Computed values

Within rev-vdW-DF2, ordered Hf$_{0.2}$Ti$_{0.8}$N [No. 87] (-4.5% biaxial strain in the (100) plane) is found to have a density of states within about 0.2 eV of the Fermi level of 0.402 states/eV per atom.

Within DFT (LDA), IrPd$_{2}$NiGe$_{2}$ (iridium palladium nickel germanide) [No. 115] (-0.8% uniaxial strain along [001]) is found to have a density of states within about 0.2 eV of the Fermi level of 0.393 states/eV per atom.

NiAl2 [P-3m1] was studied in LAK, where its density of states within about 0.2 eV of the Fermi level equals 0.355 states/eV per atom and its mean Fermi velocity equals 6.633 10⁵ m/s.

PdCuNiSn [F-43m] (at 5 GPa) was studied in DFT-PBEsol, where its density of states within about 0.2 eV of the Fermi level equals 0.473 states/eV per atom and its mean Fermi velocity equals 7.353 10⁵ m/s.

Sn3Ge2Si [P3m1] was studied in revPBE, where its density of states within about 0.2 eV of the Fermi level equals 0.144 states/eV per atom.

Ni4GeSi3 [R3] (+2.4% biaxial strain in the (0001) plane, other dimensions held) was studied in DFT-r2SCAN, where its density of states within about 0.2 eV of the Fermi level equals 0.346 states/eV per atom, its energy relative to the unstrained cell equals 15.90 meV/atom and its mean in-plane stress, positive in tension equals 8.615 GPa.

Within DFT-PBE, MnWAl2 [P4/mmm] is found to have a density of states within about 0.2 eV of the Fermi level of 0.626 states/eV per atom, a mean Fermi velocity of 3.578 10⁵ m/s, a spin polarisation near the Fermi level of -4.72 % and a largest spin moment on one atom of 2.576 μB.

InGaSe$_{2}$Te [No. 160] (at 2 GPa) was studied in PBE+D3(BJ), where its density of states within about 0.2 eV of the Fermi level equals 0.251 states/eV per atom.

Within DFT-PBE, Mn$_{6}$AlBSb [No. 174] (no spin) is found to have a density of states within about 0.2 eV of the Fermi level of 2.093 states/eV per atom and an energy relative to the ferromagnetic start of 222.0 meV per Mn atom.

ordered Ge$_{0.8}$Sn$_{0.2}$ [No. 119] was studied in DFT (LDA), where its density of states within about 0.2 eV of the Fermi level equals 0.029 states/eV per atom, its shear modulus (Hill average) equals 44.53 GPa, its Young's modulus (Hill average) equals 108.5 GPa, its elastic constant C11 equals 127.8 GPa, its elastic constant C12 equals 23.22 GPa and its elastic constant C13 equals 42.02 GPa.

CoAgSn8 [C222] was studied in DFT-r2SCAN, where its density of states within about 0.2 eV of the Fermi level equals 0.370 states/eV per atom.

HfTa2NbC4 [Cmmm] (+3% uniaxial strain along [100]) was studied in r2SCAN+rVV10, where its density of states within about 0.2 eV of the Fermi level equals 0.283 states/eV per atom, its energy relative to the unstrained cell equals 14.75 meV/atom and its uniaxial stress, positive in tension equals 13.84 GPa.

Within DFT-PBE, CuIn intermetallic [No. 166] is found to have a density of states within about 0.2 eV of the Fermi level of 0.374 states/eV per atom.

Within DFT-r2SCAN, In$_{3}$NPAs [No. 156] is found to have a density of states within about 0.2 eV of the Fermi level of 0.098 states/eV per atom.

Within DFT-PBEsol, TaP (tantalum phosphide) [No. 187] is found to have a density of states within about 0.2 eV of the Fermi level of 0.145 states/eV per atom.

Ni$_{6}$Ge$_{2}$P [No. 189] (at 6 GPa) was studied in DFT-PBE, where its density of states within about 0.2 eV of the Fermi level equals 0.216 states/eV per atom.